Computed values

Compound & Symmetry & System & Method & Result & experiment \\
\hline
intermetallic Sr$_{2}$Pd & Pnma, no. 62 & (1 0 0) surface plane & DFT-r2SCAN & surface energy 0.41 J/m2 & - \\
Y$_{4}$CoSc$_{3}$W$_{4}$O$_{24}$ & Cc, no. 9 & (0 0 1) surface plane, ISPIN = 1 & r2SCAN+rVV10 & surface energy 1.53 J/m2 & - \\
OsSiS & Pmn2$_{1}$, no. 31 & - & r2SCAN+rVV10 & volume 15.2 Å³/atom & - \\
SiO$_{2}$ & I-42d, no. 122 & - & DFT-r2SCAN & computed band gap 6.58 eV & SiO2 (amorphous): band gap 8.9 eV (approximate) \\
LuBO$_{3}$ & P-62c, no. 190 & - & DFT-r2SCAN & density 6.34 g/cm³; energy above competing phases 73 meV/atom; cohesive energy 7.07 eV/atom & LuBO3 (phase not stated): density 6.9 g/cm³ \\
WOs & Pmma & - & DFT-r2SCAN & root-mean-square Fermi velocity 4.86 10⁵ m/s; plasma frequency along a 6.73 eV; plasma frequency along b 6.30 eV; plasma frequency along c 6.03 eV & - \\
TlPb2LaSnSe4S & R3m & - & DFT-r2SCAN & density 6.78 g/cm³; energy above competing phases 25 meV/atom; cohesive energy 3.82 eV/atom & - \\
Zn$_{2}$SiO$_{4}$-II & - & temperature: 300 & DFT-r2SCAN & lattice thermal conductivity along c at 300 K by the Boltzmann equation in r2SCAN 11.06 W/(m K); ratio of the lattice thermal conductivity to the linear expansion at 300 K in r2SCAN 4.63 MW/m & - \\